| Formula | System | Functional | Remark | Result |
|---|---|---|---|---|
| fluorine-terminated m-HfO2(001) with a bridging F density of 7.6 nm⁻² | O atom (bonded to H and O, and to Hf of the surface; donating an H bond to F, donating an H bond to O; one of 2 alike) of intact adsorbed H2O2, coverage 0.95 per nm² | HSE06 ΔSCF on r2SCAN+rVV10 geometries | its lab check passed, but had no case like this; one of several forms of this termination; the surface is metastable, as it has a lower form; less sure, as electrons probably drifted into a level that the hole pulls down | O 1s binding energy (referenced to the vacuum level of the adsorbate-free surface, calibrated to one measured line) 540.48 eV; O 1s chemical shift referenced to the substrate's own O 1s line 4.00 eV |
| bare α-Al2O3 (1-102) substrate | surface O atom (bonded to H and 3 Al; donating an H bond to F; 0.2 Å above the adsorbate-free surface's top heavy atom) beside reacted HF (split into F (on Al) and H (on O)), coverage 0.82 per nm² | HSE06 ΔSCF on r2SCAN+rVV10 geometries | its lab check passed, but had no case like this; other products may be lower | O 1s binding energy (referenced to the vacuum level of the adsorbate-free surface, calibrated to one measured line) 537.88 eV; O 1s chemical shift referenced to the substrate's own O 1s line 1.98 eV |
| TiO2(001) (anatase, hydroxylated, terminal OH at 4.7 nm⁻²) | surface O atom (bonded to 2 Ti, and to Hf of the adsorbate; 1.0 Å below the adsorbate-free surface's top heavy atom; one of 2 alike) beside intact adsorbed Hf(NMe2)4, coverage 0.78 per nm² | HSE06 ΔSCF on r2SCAN+rVV10 geometries | its lab check passed, but had no case like this; the real surface's full reconstruction is left out; at best metastable, as a reacted form is lower | O 1s binding energy (referenced to the vacuum level of the adsorbate-free surface, calibrated to one measured line) 535.77 eV; O 1s chemical shift referenced to the substrate's own O 1s line 0.01 eV |
| α-cristobalite SiO2(101) with 4.9 Q³ silanols/nm² | O atom (in C4H11HfO2; bonded to C and Hf; one of 2 alike) of the adsorbed product of the step O-Hf(OEt)3* → O-HfH(OEt)2* + MeCH=O (earlier: Hf(OEt)4 monomer binds at O-H and loses OEt as EtOH), coverage 0.61 per nm² | HSE06 ΔSCF on r2SCAN+rVV10 geometries | its lab check passed, but had no case like this; the product may have lower forms | O 1s binding energy (referenced to the vacuum level of the adsorbate-free surface, calibrated to one measured line) 536.80 eV; O 1s chemical shift referenced to the substrate's own O 1s line -1.16 eV |
| amorphous InGaZnO4 with 6.9 OH per nm² | O atom (in C4H13N2OTi; bonded to H and Ti; donating an H bond to O) of the adsorbed product of the step O-Ti(NMe2)3* + H2O → O-Ti(NMe2)2(OH)* + HNMe2 (earlier: Ti(NMe2)4 binds at O-H and loses NMe2 as HNMe2), coverage 0.86 per nm² | r2SCAN ΔSCF on r2SCAN+rVV10 geometries | its lab check passed, but had no case like this; one small patch, and a learned potential made the glass; the surface is metastable, as it has a lower form; the product may have lower forms | O 1s binding energy (referenced to the vacuum level of the adsorbate-free surface, calibrated to one measured line) 535.45 eV; O 1s chemical shift referenced to the substrate's own O 1s line 0.90 eV; O 1s CLS in the initial-state approximation, relative to the substrate peak -0.01 eV; final-state relaxation term in BE(O 1s) − BE(substrate O 1s) 0.91 eV |
| hydroxylated w-ZnO(10-10), 3.0 OH_t + 3.0 OH_b + 3.0 H2O per nm² | surface O atom (bonded to H and 3 Zn; donating an H bond to O; 1.7 Å below the adsorbate-free surface's top heavy atom) beside the adsorbed product of the step O-H* + TiCl4 → O-TiCl3* + HCl, coverage 0.75 per nm² | r2SCAN ΔSCF on r2SCAN+rVV10 geometries | its lab check passed, but had no case like this; the product may have lower forms | O 1s binding energy (referenced to the vacuum level of the adsorbate-free surface, calibrated to one measured line) 536.86 eV; O 1s chemical shift referenced to the substrate's own O 1s line 1.91 eV; O 1s CLS in the initial-state approximation, relative to the substrate peak 1.08 eV; final-state relaxation term in BE(O 1s) − BE(substrate O 1s) 0.83 eV |
| hydroxyl-covered monoclinic ZrO2(-111) with a bridging OH density of 4.5 × 10¹⁴ cm⁻² | O atom (bonded to H and O; donating an H bond to O) of intact adsorbed H2O2, coverage 0.75 per nm² | r2SCAN ΔSCF on r2SCAN+rVV10 geometries | its lab check passed, but had no case like this; at best metastable, as a reacted form is lower; a bond of the surface opens; less sure, as electrons probably drifted into a level that the hole pulls down | O 1s binding energy (referenced to the vacuum level of the adsorbate-free surface, calibrated to one measured line) 537.79 eV; O 1s chemical shift referenced to the substrate's own O 1s line 3.13 eV; final-state relaxation term in BE(O 1s) − BE(substrate O 1s) 1.37 eV |
| OH-terminated β-Ga2O3(010) with 5.8 terminal and 5.8 bridging hydroxyls per nm² | surface O atom (bonded to H and Ga, and to Ga of the adsorbate; 0.3 Å below the adsorbate-free surface's top heavy atom) beside the adsorbed product of the step O-GaMe2* + O3 → O-GaMe(OOOMe)* (earlier: GaMe3 binds at O-H and loses Me as CH4), coverage 0.73 per nm² | HSE06 ΔSCF on r2SCAN+rVV10 geometries | its lab check passed, but had no case like this; the product may have lower forms | O 1s binding energy (referenced to the vacuum level of the adsorbate-free surface, calibrated to one measured line) 537.83 eV; O 1s chemical shift referenced to the substrate's own O 1s line 2.08 eV |
| adsorbate-free In2O3(111) in the bixbyite structure | surface O atom (bonded to 3 In, and to B of the adsorbate; 0.2 Å above the adsorbate-free surface's top heavy atom) beside reacted BCl3 (split into BCl2 (on O) and Cl (on In)), coverage 0.56 per nm² | HSE06 ΔSCF on r2SCAN+rVV10 geometries | its lab check passed, but had no case like this; other products may be lower | O 1s binding energy (referenced to the vacuum level of the adsorbate-free surface, calibrated to one measured line) 536.72 eV; O 1s chemical shift referenced to the substrate's own O 1s line 1.82 eV |
| W(110) slab with a p(2×1) array of O adatoms in threefold-coordinated hollows (½ monolayer) | surface O atom (bonded to 3 W, and to Si of the adsorbate; 0.2 Å above the adsorbate-free surface's top heavy atom) beside reacted SiMe3Cl (split into C3H9Si (on O) and Cl (on W)), coverage 0.88 per nm² | PBEsol ΔSCF on r2SCAN+rVV10 geometries | its lab check passed, but had no case like this; other products may be lower | BE(O 1s) relative to the Fermi edge with single-line experimental calibration 531.86 eV |
| hydroxylated bixbyite Y2O3(111), with 3.1 bridging OH per nm² | O atom (in C2H3O2; bonded to C, and to Y of the surface) of reacted acetic acid (split into C2H3O2 (on Y) and H (on O)), coverage 0.52 per nm² | PBEsol ΔSCF on r2SCAN+rVV10 geometries | its lab check passed, but had no case like this; other products may be lower | O 1s binding energy (referenced to the vacuum level of the adsorbate-free surface, calibrated to one measured line) 536.10 eV; O 1s chemical shift referenced to the substrate's own O 1s line 2.95 eV |
| bare TiN(100) | O atom (in C11H10Co2O5; bonded to C, and to Ti of the surface; O-C 1.21 Å, O-surface Ti 2.08 Å) of the adsorbed product of the step CCTBA → CO* + C11H10Co2O5* (CCTBA dissociates at its Co-C bond), coverage 0.86 per nm² | RPBE ΔSCF on r2SCAN+rVV10 geometries | its lab check passed, but had no case like this; the product may have lower forms | BE(O 1s) relative to the Fermi edge with single-line experimental calibration 532.22 eV |
| (2×2)-O_fcc/Ir(111) at θ_O = 0.25 | O atom (bonded to H and C, and to Ir of the surface; donating an H bond to O) of intact adsorbed tBuOH, coverage 0.98 per nm² | PBEsol ΔSCF on r2SCAN+rVV10 geometries | its lab check passed, but had no case like this | BE(O 1s) relative to the Fermi edge with single-line experimental calibration 532.33 eV |
| bare hexagonal La2O3(0001) | surface O atom (bonded to 3 La, and to Si of the adsorbate; 0.5 Å above the adsorbate-free surface's top heavy atom) beside reacted Si2H6 (split into SiH3 (on O) and SiH3 (on La)), coverage 0.83 per nm² | HSE06 ΔSCF on r2SCAN+rVV10 geometries | its lab check passed, but had no case like this; other products may be lower; a little less sure, as it converged slowly | O 1s binding energy (referenced to the vacuum level of the adsorbate-free surface, calibrated to one measured line) 535.45 eV |
| Si(100)-(2×1), with one OH and one H on each dimer, and every OH on the same side of the row | O atom (in C3HCoNO4; bonded to C; accepting an H bond from O; one of 3 alike) of reacted Co(CO)3(NO) (turned into C3HCoNO4 (with H from the slab, on Si)), coverage 0.85 per nm² | HSE06 ΔSCF on r2SCAN+rVV10 geometries | its lab check passed, but had no case like this; the surface is metastable, as it has a lower form; other products may be lower | O 1s binding energy (referenced to the vacuum level of the adsorbate-free surface, calibrated to one measured line) 537.49 eV |
| β-Si3N4 (0001) surface without adsorbates | O atom (bonded to C and Si, and to Si of the surface; O-C 1.45 Å, O-Si 1.99 Å, O-surface Si 1.65 Å) of intact adsorbed Si(OEt)4, coverage 0.67 per nm² | PBEsol ΔSCF on r2SCAN+rVV10 geometries | its lab check passed, but had no case like this; the surface is metastable, as it has a lower form; partly dissociated, with a bond stretched by over 18% | O 1s binding energy (referenced to the vacuum level of the adsorbate-free surface, calibrated to one measured line) 538.67 eV |